DFT results

Calculations on a (100)-oriented Pd3In2As surface (Cmc21) (11.6 Å film) with DFT (PBEsol) yield a nearest-neighbor distance averaged over all atoms of 2.546 Å, a slab thickness between the outermost nuclei of 10.04 Å and a min. internuclear distance of 2.426 Å.
Calculations on a (0001)-oriented Fe6ZrGe4 surface (R-3m) (6.6 Å film) with DFT (r2SCAN) (remark: not the ground state) yield a nearest-neighbor distance averaged over all atoms of 2.583 Å, a slab thickness between the outermost nuclei of 5.575 Å and a min. internuclear distance of 2.543 Å.
With DFT (r2SCAN), we obtain for a (100)-oriented PtPd5 surface (C2/m) (9.0 Å film) a nearest-neighbor distance averaged over all atoms of 2.734 Å, a slab thickness between the outermost nuclei of 6.838 Å and a min. internuclear distance of 2.708 Å.
With DFT (PBEsol), we obtain for a thin film exposing the (110) face of Zr4NbPd3 (about 7 Å thick, with Ni for the outermost Pd) a nearest-neighbor distance averaged over all atoms of 2.708 Å, a height difference Δz between the highest and lowest atoms of 4.719 Å and a nearest-neighbour distance from a substitution site to the rest of the slab of 2.536 Å.
Calculations on a (101)-oriented BaRuP surface (P4/nmm) (11.2 Å film) with DFT (r2SCAN) yield a nearest-neighbor distance averaged over all atoms of 2.596 Å, a slab thickness between the outermost nuclei of 10.02 Å and a min. internuclear distance of 2.285 Å.
With DFT (r2SCAN), we obtain for the (10-10) surface of La2Cu3Si (P63/mmc) (4.8 Å film) a nearest-neighbor distance averaged over all atoms of 2.635 Å, a slab thickness between the outermost nuclei of 3.491 Å and a min. internuclear distance of 2.441 Å.
Calculations on a free-standing 2D crystal of CdI2-type TiTe2 (1 layer) with r²SCAN+D3(BJ) yield a nearest-neighbor distance averaged over all atoms of 2.769 Å, a height difference Δz between the highest and lowest atoms of 3.438 Å and an a of 3.760 Å.
Calculations on a free-standing 2D crystal of CdSn2O2Br2 (C2/m) (2 layers) with r²SCAN+rVV10 yield a nearest-neighbor distance averaged over all atoms of 2.343 Å, a height difference Δz between the highest and lowest atoms of 10.73 Å and an average interlayer spacing of 6.742 Å.
Calculations on a (0001)-oriented YPt2Pd3 surface (R-3m) (14.0 Å film) with DFT (r2SCAN) yield a nearest-neighbor distance averaged over all atoms of 2.794 Å, a slab thickness between the outermost nuclei of 12.09 Å and a min. internuclear distance of 2.774 Å.
With hybrid DFT (HSE06), we obtain for a (100)-oriented ZnTiO3 surface (P-1) (9.9 Å film) a nearest-neighbor distance averaged over all atoms of 1.823 Å, a slab thickness between the outermost nuclei of 8.555 Å and a min. internuclear distance of 1.745 Å.
With DFT (PBEsol), we obtain for a thin film exposing the (10-10) face of ordered YPt2In0.5Al0.5 (about 8 Å thick, with Co for the outermost Pt) a nearest-neighbor distance averaged over all atoms of 2.459 Å, a height difference Δz between the highest and lowest atoms of 5.771 Å and a nearest-neighbour distance from a substitution site to the rest of the slab of 2.425 Å.
With DFT (r2SCAN), we obtain for a (11-20)-oriented Ti4C3Bi surface (R-3m) (4.7 Å film) a nearest-neighbor distance averaged over all atoms of 2.166 Å, a slab thickness between the outermost nuclei of 4.043 Å and a min. internuclear distance of 1.915 Å.
With DFT (r2SCAN), we obtain for the (100) surface of Ba3Rh (Cmcm) (10.6 Å film) a nearest-neighbor distance averaged over all atoms of 2.944 Å, a slab thickness between the outermost nuclei of 10.01 Å and a min. internuclear distance of 2.586 Å.
With DFT (r2SCAN), we obtain for a (10-10)-oriented Mg3Y3Ir2Au surface (P-62m) (12.7 Å film) a nearest-neighbor distance averaged over all atoms of 2.739 Å, a slab thickness between the outermost nuclei of 11.49 Å and a min. internuclear distance of 2.601 Å.
With DFT (PBEsol), we obtain for a thin film exposing the (10-10) face of Cu5Al (about 8 Å thick ({11-20} on the underlying hexagonal axes), with Ru for the outermost Cu) a nearest-neighbor distance averaged over all atoms of 2.460 Å, a height difference Δz between the highest and lowest atoms of 6.595 Å and a nearest-neighbour distance from a substitution site to the rest of the slab of 2.456 Å.
With DFT (r2SCAN), we obtain for a (010)-oriented Na2AuCoO4 surface (Amm2) (3.6 Å film) (remark: not the ground state) a nearest-neighbor distance averaged over all atoms of 1.944 Å, a slab thickness between the outermost nuclei of 1.530 Å and a min. internuclear distance of 1.817 Å.